{"formula": "CrNaSe2", "sg": "R3m", "case": "(11-20)-oriented surface, 9.3 Å film", "xc": "rMS-RPBEl", "remark": "doubtful: it includes the strain energy of another functional's geometry", "γ_surf [J/m^2]": 0.59}
{"formula": "ZrCuAl", "sg": "P-6m2", "case": "(11-20) surface, 4.2 Å film", "xc": "WC", "remark": "doubtful: it includes the strain energy of another functional's geometry", "γ_surf [J/m^2]": 2.04}
{"formula": "CaGeMg", "sg": "Pnma", "case": "(100)-oriented surface, 14.8 Å film", "xc": "hybrid DFT (HSE06)", "γ_surf [J/m^2]": 0.86}
{"formula": "Nb2Ni7", "sg": "C2/m", "case": "(001)-oriented surface, 5.9 Å film", "xc": "DFT (PBEsol)", "γ_surf [J/m^2]": 2.74}